First-principles data

Task: estimate the r2SCAN+rVV10 result for the reaction Hf* + Cl* + HCOOH(g) → Hf(HCOO)* + HCl(g) at a top Hf atom (originally bonded to 4 O and 3 Cl) on chlorinated monoclinic HfO₂(-111) surface at a Cl coverage of 9.2 nm⁻² (in-plane supercell area: 1.31 nm2) (remark: not checked against measurements; a state may be metastable; includes the strain of a crowded layer; may include a rearrangement of the surface).
Answer: reaction energy of the ligand's uptake -0.75 eV

Q: What does HSE06-D3(BJ)//r2SCAN+rVV10 give for the reaction ZrH3* + F* + SiH4(g) → ZrH4* + SiH3F(g) at a top Zr atom (originally bonded to 6 F) on β-ZrF4(100) (1.54 nm² cell) (remark: not checked against measurements)?
A: The reaction energy of the ligand's uptake is 1.01 eV.

Task: estimate the rev-vdW-DF2//r2SCAN+rVV10 result for the reaction Al(CH3)2* + F* + CH4(g) → Al(CH3)3* + HF(g) at a top Al atom (originally bonded to 5 F) on a-AlF₃ (in-plane supercell area: 1.39 nm2) (remark: not checked against measurements; a state may be metastable; one site of one small amorphous model).
Answer: reaction energy of the ligand's uptake 2.87 eV

Q: What does RPBE//r2SCAN+rVV10 give for the reaction Al* + F* + Si(CH3)3(OCH3)(g) → Al(OCH3)* + SiF(CH3)3(g) at a top Al atom (originally bonded to 3 O and 3 F) on fluorinated α-Al2O3(0001), with 15.3 F per nm² (1.37 nm² cell) (remark: not checked against measurements)?
A: The reaction energy of the ligand's uptake is -0.13 eV.